Computed values

DFT (r2SCAN) run on Sc2Au2SnGe (P-4m2) finished: compression modulus = 104 GPa
PET-MAD-S 1.6 (machine-learned potential) run on AlN (Fm-3m) finished: compression modulus = 230 GPa [observed: bulk modulus = 221 GPa (rocksalt)]
DFT (r2SCAN) run on ordered CsI0.5Br0.5 (P4/mmm) finished: compression modulus = 10 GPa
DFT (PBEsol) run on SnIrO4 (I41md) finished: compression modulus = 235 GPa
PET-OMAD-S (machine-learned potential) run on ordered PdSi0.5Ge0.5 (Pmc21) finished: compression modulus = 147 GPa
PET-MAD-S 1.6 (machine-learned potential) run on Nb2WMo2 (C2/m) finished: compression modulus = 163 GPa
DFT (PBEsol) run on ScInGa2O6 (P-3m1) finished: compression modulus = 193 GPa
DFT (PBEsol) run on BPSO3 (P1) finished: compression modulus = 54 GPa
rigid-ion Morse (force field) run on ordered Mg0.2Zn0.8O (I-4) finished: compression modulus = 145 GPa
SevenNet-l3i5 (machine-learned potential) run on Cu2GaAlO4 (P-3m1) finished: compression modulus = 164 GPa
DFT (PBE) run on Sc2AlRu3 (P-3m1) finished: compression modulus = 159 GPa
DFT (PBE) run on CdZnSSe (P3m1) finished: compression modulus = 52 GPa
DFT (PBEsol) run on Mg3ZnGe2O8 (P-3m1) finished: compression modulus = 121 GPa
PBE+D3(BJ) run on 1T-HfSe2 finished: compression modulus = 36 GPa
PET-MAD-S 1.6 (machine-learned potential) run on TaVN2 (P-6) finished: compression modulus = 308 GPa
MACE-MPA-0 (machine-learned potential) run on LaYTa2O8 (P2) finished: compression modulus = 128 GPa
DFT (PBE) run on ordered Cd0.5Hg0.5Se (P-4m2) finished: compression modulus = 44 GPa
SevenNet-0 (machine-learned potential) run on Ni2Pt2GeSi3 (Pm) finished: compression modulus = 145 GPa
PET-MAD-S 1.6 (machine-learned potential) run on TaVF (Cm) (remark: doubtful: it relaxed to a cell whose proportions differ from the given one's by over 8%) finished: compression modulus = 151 GPa
SevenNet-0+D3(BJ) (machine-learned potential) run on Sc2AsPO8 (I-4m2) finished: compression modulus = 155 GPa
SevenNet-l3i5 (machine-learned potential) run on LaLu3O4Cl4 (I4mm) (remark: doubtful: it relaxed to a cell whose proportions differ from the given one's by over 8%) finished: compression modulus = 51 GPa
rigid-ion Morse (force field) run on Mg2TiGeO6 (R3) finished: compression modulus = 175 GPa
PET-OMat-S (machine-learned potential) run on LaIrCd (P-62m) finished: compression modulus = 89 GPa
MACE-MPA-0 (machine-learned potential) run on IrCo2Pt3 (P-3m1) finished: compression modulus = 264 GPa